{"compound": "surface obtained by adding 10.2 Cl atoms per nm² to pristine Si(100) with tilted dimers in p(2×2) order", "system": "one impact of a neutral 15 eV Ar atom, impact along the surface normal, aimed at 0.1 Å from the centre of the broadest gap between the top-lying atoms, b = 0.29 Å relative to Cl 1.1 Å below the top and b = 0.60 Å relative to Si 3.0 Å below the top, slab at 0 K, at the peak of the force on the projectile", "method": "r2SCAN+rVV10 on r2SCAN geometries", "remark": "not checked against measurements; one trajectory, not a mean", "potential energy with respect to the substrate at rest and the projectile at infinite separation [eV]": 8.06}